| crystal | space group | theory | volumetric mass density [g cm⁻³] | decomposition energy (negative if stable) [meV per atom] | atomization energy per atom [eV atom⁻¹] | density of states at the Fermi level [per eV per atom] |
|---|---|---|---|---|---|---|
| Cu2AlS3 | Cc | r2SCAN+rVV10 | 3.87 | 4 | 4.28 | 0.55 |